Computed values

## Ba1 Cs2 S1 Se3 Zn2 (Cm)
rev-vdW-DF2 results
remark: doubtful
harmonic average of the effective mass of holes over crystal directions: 0.713 m_0

## PdPb2 (I4/mcm)
r2SCAN results
lowest ω_opt(Γ) (< 0 if imaginary): 52.32 cm⁻¹

## C3 Hf2 Zr1 (I4/mmm)
WC results
calculated electronic band gap: 0.00 eV

## Al2 Ni1 Rh1 (P4/mmm)
HSE06 results
calculated electronic band gap: 0.00 eV